{"formula": "PdTa3S6 (palladium tantalum sulfide)", "sg": "P6_322", "case": "(0001) slab", "xc": "r2SCAN+rVV10", "surface energy σ [J/m²]": 0.56}
{"formula": "In3SbS6", "sg": "P21/m", "case": "(101) surface, another cut", "xc": "r2SCAN+rVV10", "surface energy σ [J/m²]": 0.30}
{"formula": "ilmenite-type NiTiO3", "case": "(01-15) slab", "xc": "r²SCAN", "surface energy σ [J/m²]": 1.22}
{"formula": "FeAl intermetallic", "sg": "P4/mmm", "case": "(110) slab", "xc": "r²SCAN", "surface energy σ [J/m²]": 1.80}
{"formula": "SrInReO6 (strontium indium rhenium oxide)", "sg": "P-31c", "case": "(0001) slab", "xc": "r²SCAN", "remark": "may be polar", "surface energy σ [J/m²]": 1.34}
{"formula": "BaCa2RuO5 (barium calcium ruthenium oxide)", "sg": "Immm", "case": "(100) slab", "xc": "r²SCAN", "surface energy σ [J/m²]": 1.10}
{"formula": "HfZr4O", "sg": "C2/c", "case": "(20-1) surface", "xc": "r²SCAN", "surface energy σ [J/m²]": 1.85}
{"formula": "CuAlSnSe4 (copper aluminum tin selenide)", "sg": "I-4", "case": "(100) slab", "xc": "r²SCAN", "surface energy σ [J/m²]": 0.46}
{"formula": "SnTe5", "sg": "C2", "case": "(101) surface", "xc": "r²SCAN", "surface energy σ [J/m²]": 0.14}
{"formula": "Cu4Au5 intermetallic", "sg": "I4/mmm", "case": "(100) slab", "xc": "r²SCAN", "surface energy σ [J/m²]": 1.20}
{"formula": "chalcopyrite BeSnAs2", "sg": "I-42d", "case": "(213) slab", "xc": "r2SCAN+rVV10", "remark": "may be polar", "surface energy σ [J/m²]": 1.10}
{"formula": "Ba8Sb4H2O", "sg": "I4/mmm", "case": "(114) slab", "xc": "r2SCAN+rVV10", "surface energy σ [J/m²]": 0.61}
{"formula": "Be2GeSiP4", "sg": "I-4", "case": "(211) slab", "xc": "r2SCAN+rVV10", "surface energy σ [J/m²]": 1.44}
{"formula": "Ir32PtIn15B32", "sg": "C2/m", "case": "(021) surface", "xc": "r²SCAN", "surface energy σ [J/m²]": 1.72}
{"formula": "CoNi3Si8 (cobalt nickel silicide)", "sg": "Pm-3m", "case": "(100) slab, NM calculation", "xc": "RPBE", "surface energy σ [J/m²]": 1.47}
{"formula": "Hf3AsN", "sg": "Cmcm", "case": "(131) slab", "xc": "r²SCAN", "surface energy σ [J/m²]": 1.72}
{"formula": "CuV2O6", "sg": "P-1", "case": "(101) surface", "xc": "r²SCAN", "surface energy σ [J/m²]": 0.44}
{"formula": "Cu2HgGeTe3S", "sg": "Cm", "case": "(221) slab", "xc": "r2SCAN+rVV10", "surface energy σ [J/m²]": 0.47}
{"formula": "chalcopyrite ZnGeP2", "sg": "I-42d", "case": "(213) slab", "xc": "r2SCAN+rVV10", "surface energy σ [J/m²]": 1.15}
{"formula": "YRhO3 (yttrium rhodium oxide)", "sg": "Pnma", "case": "(001) slab", "xc": "r²SCAN", "surface energy σ [J/m²]": 1.86}
{"formula": "Bi2In2Se5", "sg": "P-3m1", "case": "(01-13) surface", "xc": "r2SCAN+rVV10", "surface energy σ [J/m²]": 0.60}
{"formula": "BaPd5Sn3 intermetallic", "sg": "Cmcm", "case": "(041) slab", "xc": "r²SCAN", "surface energy σ [J/m²]": 1.00}
{"formula": "Lu2NiAg", "sg": "P4/mmm", "case": "(001) surface, no spin", "xc": "r²SCAN", "surface energy σ [J/m²]": 1.18}
{"formula": "Mg8Hg4CdZn3S16", "sg": "I-4m2", "case": "(100) slab", "xc": "r²SCAN", "surface energy σ [J/m²]": 0.52}